DFT results

- NiZr2Te4 (space group Pm, #6), no spin: DFT-r2SCAN formation energy -0.93 eV atom⁻¹
- Ir2Ga (space group Pbam, #55), neutral Ir vacancy (VIr), Ir-rich: DFT-r2SCAN defect formation enthalpy ΔHf 1.15 eV
- wurtzite BeSe(11-20) surface, slab: large: the study of adsorption in HSE06 (starting from r²SCAN's structures) adsorption energy E_ads of CO calculated with the HSE06 hybrid functional -0.53 eV
- KNiCr4S8 (space group C2/m), (100) surface: DFT-r2SCAN vacuum work function 4.06 eV